crystal, space group, method, result, experiment
Co₂Ni₃Pd, R3̄m, DFT-r2SCAN, ΔE_f 0.04 eV per atom, -
NaAgF3, P21/c, r2SCAN shifted to the HSE06 gap, refractive index n (λ → ∞) 1.86; high-frequency dielectric constant ε_∞ 3.47; 589 nm refractive index 2.12; long-wavelength birefringence 0.362; birefringence at a wavelength of 589 nm 0.644; threshold energy for direct absorption of 1 per micrometer 2.71 eV, -
Tl2Ba2CuO6, Cmce, DFT-HSE06, theoretical minimum vertical gap between the valence and conduction bands 1.17 eV, -
La₂S₃, R3̄c, r2SCAN+rVV10, energy above the convex hull 104 meV/atom; atomisation energy per atom 5.97 eV per atom; mass density 4.23 g cm⁻³, "La2S3 (phase not stated): cohesive energy 6.04 eV per atom (heats of formation), density 4.91 g/cm³ (hexagonal)"
Mg₃Ag₂Al₇, R3̄m, DFT-r2SCAN, unscreened Drude plasma frequency ħω_p 6.05 eV; smallest principal Drude plasma energy ħω_p 3.86 eV; position of the lowest plasmon resonance 13.34 eV; LSPR quality factor −ε′/ε″ (λ = 633 nm) 0.75; solar absorptance of an opaque sample 22 %; daylight transmittance of a 10 nm film 11 %, -
Sc₆Ru₅Rh, Immm, DFT-r2SCAN, mean Bader basin volume V_Bader of Sc 10.0 Å3; mean Bader basin volume V_Bader of Ru 22.6 Å3; mean Bader basin volume V_Bader of Rh 22.6 Å3, -
LaAgPoS, R3̄m, r2SCAN+rVV10, effective hole mass parallel to the ab plane 0.61 m_e; effective mass of holes in the c direction 2.9 m_e, -
KScCl₂F₂, P4/mmm, DFT-r2SCAN, distance between the nearest scandium and fluorine atoms 2.01 Å; distance between the nearest scandium and chlorine atoms 2.50 Å; distance between the nearest potassium and chlorine atoms 3.30 Å, -